La3Zn4Sn2 in C2/m by r2SCAN → unscreened plasma energy of the conduction electrons 2.08 eV, smallest eigenvalue of the unscreened plasma frequency tensor 1.53 eV, lowest-energy plasmon 12.50 eV, percentage of solar radiation absorbed by an opaque slab 49 %, fraction of daylight transmitted by a 10-nm-thick film 28 %, spectral extent of optical hyperbolicity 0.00 eV
copper magnesium manganese oxide Cu2MgMn3O8 in P4_332, No. 212 by r2SCAN+U → Cu 3d orbital occupancy per atom 9.7, centre of gravity of the occupied Cu 3d states with respect to the top of the valence band -1.37 eV, Mn 3d orbital occupancy per atom 4.8, centre of gravity of the occupied Mn 3d states with respect to the top of the valence band -5.04 eV, O 2p orbital occupancy per atom 5.1, centre of gravity of the occupied O 2p states with respect to the top of the valence band -4.56 eV